DFT results

DFT (PBEsol) run on TiNb2Cu(110) surface (space group P4mm), film thickness 4.6 Å finished: DOS near E_F (about ±0.2 eV) = 1.083 states/eV per atom
DFT (r2SCAN) run on YNi2SiP (space group I4mm) finished: DOS near E_F (about ±0.2 eV) = 0.402 states/eV per atom
DFT (PBEsol) run on RbLi2AcBi2 (space group C2/m) finished: compression modulus = 22 GPa
hybrid DFT (HSE06) run on Mg3YCu3, (0001) surface slab, ≈9-Å-thick layer, indices in the ordered crystal's lattice basis finished: theoretical energy band gap = 0.00 eV
OFR2 run on ScPd6Ga2 (space group C2/m) finished: DOS near E_F (about ±0.2 eV) = 0.413 states/eV per atom
DFT-LDA run on LiMnPt2Sn2 (space group P-4m2) (remark: doubtful: it includes the strain energy of another functional's geometry) finished: mixing energy relative to LiPtSn and MnPtSn in the F-43m structure = 1.560 meV atom⁻¹
optB86b-vdW run on PbCd3Se2S2 (space group Cm) (remark: doubtful: it includes the strain energy of another functional's geometry) finished: formation enthalpy = -0.56 eV/atom
r2SCAN+rVV10 run on Rh2Co5RuNi4 (space group Cm) (remark: doubtful: it includes the strain energy of another functional's geometry) finished: formation enthalpy = 0.04 eV/atom
hybrid DFT (HSE06) run on ζ′-Au5Sn, point defect Sb_Au (next to 9 Au and 3 Sn), substitution level 1/20 (remark: doubtful) finished: energy of substitution = 0.63 eV
DFT (r2SCAN) run on Y2Sb (space group Pnma) finished: a = 8.151 Å, lattice parameter b = 4.367 Å, unit-cell edge length c = 9.641 Å, mass density = 5.798 g/cm³, mean nearest-neighbour (NN) spacing = 3.088 Å, shortest interatomic contact = 3.028 Å
DFT (r2SCAN) run on Fe2Co5NiPd4 (space group Cm) (remark: doubtful: it includes the strain energy of another functional's geometry) finished: mixing energy relative to Fe2Co5Ni5 and Fe2Co5Pd5 in the C2/m structure = 14.31 meV atom⁻¹
r2SCAN+SOC run on Ta2WSe4Te2 (space group P3m1) (remark: doubtful: the cell's symmetry or starting geometry may have kept it from a lower structure) finished: DOS near E_F (about ±0.4 eV) = 0.492 states/eV per atom